Calculated properties

With PBEsol ΔSCF on r2SCAN geometries, we obtain for Al_Hf in ordered Hf0.5Zr0.5O2 in Pc (polar orthorhombic phase, Hf and Zr in alternate (001) planes, charge -1, atom: O with 1 Al at 2.04 Å, 2 Zr at 2.10 to 2.26 Å and 1 Hf at 2.33 Å, 2.0 Å from the defect) (remark: such values missed their lab check) an O 1s XPS chemical shift vs. the equivalent site in the defect-free crystal of -0.48 eV and an O 1s BE shift referenced to the mean over O sites in the pristine host of -0.25 eV.
With unimolecular rate theory on r2SCAN-D4//PBE0-D3(BJ), we obtain for gaseous PH3 (10 Pa partial pressure, N2 buffer gas at 100 Pa) (remark: the same calculation in ωB97M-V missed its lab check on main-group rates) a log10 of the upper-bound overall first-order rate of one-step unimolecular decomposition in s⁻¹ at 100 °C of -35.0, a log10 of the upper-bound overall first-order rate of one-step unimolecular decomposition in s⁻¹ at 200 °C of -25.3, a log10 of the upper-bound overall first-order rate of one-step unimolecular decomposition in s⁻¹ at 300 °C of -19.0 and a log10 of the upper-bound overall first-order rate of one-step unimolecular decomposition in s⁻¹ at 400 °C of -14.6.
Calculations on MgO (magnesium oxide) in Fm-3m (under [111] uniaxial tensile stress) with r2SCAN meta-GGA yield a σ_true (tension, ε = 1%) of 3.63 GPa, a σ_true (tension, ε = 2.5%) of 9.03 GPa, a σ_true (tension, ε = 5%) of 17.8 GPa, a σ_true (tension, ε = 7.5%) of 26.2 GPa, a σ_true (tension, ε = 10%) of 34.1 GPa and a σ_true (tension, ε = 12.5%) of 41.4 GPa.
Calculations on a single N-for-O substitution in an amorphous oxide with cation composition In:Ga:Zn = 1:1:4 (O site originally coordinated by Ga (1.83 Å), Zn (1.98 Å) and In (2.05 Å), EF at the CBM, referenced to ½N2 and ½O2) with DD-PBE0 (remark: a learned potential made the glass; not checked against measurements, and a related check on crystals missed; one site in one model) yield a formation energy in charge state +1 of 5.79 eV and a formation energy in charge state -1 of 3.99 eV.
Calculations on V_Ta in rock salt TaC in Fm-3m with RPBE (remark: not checked against measurements) yield an isotropic elastic dipole (positive for lattice expansion) of -5.2 eV.
Calculations on polar orthorhombic (Pca21) ZrO2 with Ca on 3.12% of the cation sites and compensating vacancies on 1.56% of the O sites ((111)-oriented film at +3% biaxial strain, single Zr31CaO63 special quasirandom structure) with HSE06 on r2SCAN+rVV10 geometries (remark: not checked against measurements) yield a computed band gap (counting any defect levels) of 5.11 eV.
Calculations on the gas-phase dissociative ionization e⁻ + GeH2(SMe2) → GeH(SMe2) + H⁺ + 2 e⁻ with ωB97M-V//ωB97X-D3(BJ) (remark: not checked against measurements) yield a minimum energy thermochemically required for the reaction at 0 K of 16.43 eV.
Calculations on the gas-phase dissociation SbH2Et⁻ → SbHEt + H⁻ with ωB97M-V//ωB97X-D3(BJ) (remark: not checked against measurements; the ion is at best metastable) yield a dissociation energy D_0 of 1.31 eV.
Calculations on F_i diffusion in NbAl3 intermetallic in I4/mmm (easiest diffusion direction, lying in (001)) with PBEsol + harmonic transition-state theory on rescaled r2SCAN geometries and vibrations (remark: not checked against measurements; a lower path may have been missed; the barrier differs much at the rougher settings that chose the path) yield a log10 of the diffusion coefficient in m²/s at 100 °C of -11.7, a log10 of the diffusion coefficient in m²/s at 400 °C of -9.4, a log10 of the diffusion coefficient in m²/s at 800 °C of -8.3, an Arrhenius activation energy Ea of diffusion at 400 °C of 0.38 eV and a log10 D0 (D0 in m²/s, T = 400 °C) of -6.5.
Calculations on adsorbed CH3CH(CH3)O on Rh(111) with optB88-vdW//rev-vdW-DF2 (remark: the same calculation in rev-vdW-DF2 missed its lab check) yield a ΔEf (vs. CH4(g), H2O(g), H2(g)) of 1.43 eV.
Calculations on the gas-phase dissociation IMe → C4H5N2 (SMILES C[N+]1=[C-][N]C=C1) + CH3 (parent molecule: 1,3-dimethylimidazol-2-ylidene) with r2SCAN-D4//ωB97X-D3(BJ) (remark: not checked against measurements) yield a bond dissociation energy at 0 K of 2.86 eV.
With DD-RSH-CAM, we obtain for Fe_Ga in ordered Ga0.125Al0.875N in Cm (alloy with ordered site occupancies) (remark: this method missed its lab check on levels) a 0–0 transition energy for hole capture starting from charge state -1 of 4.14 eV, a relaxation energy for hole capture in charge state -1 of 0.79 eV, an average phonon energy for hole capture in charge state -1 of 87 meV, a lower bound on the Huang–Rhys factor S for hole capture in charge state -1 of 9.1, a classical activation barrier to radiationless hole capture at a centre of charge -1 of 3.53 eV and a luminescence peak if a centre of charge -1 captures a hole radiatively of 3.35 eV.